First-principles data

Crystal, System, Functional, Remark, "Electron capture barrier E_b (classical, CCD, initial charge state q = +2) [eV]", "non-radiative electron-capture barrier by Marcus theory, starting from charge state +2 [eV]"
m-hafnia, "Irᵢ center, net spin 1 μB at charge +2 and 0 μB at charge +1", DD-r²SCAN, "such barriers missed their lab check, and real ones can be far lower", 1.70, 1.94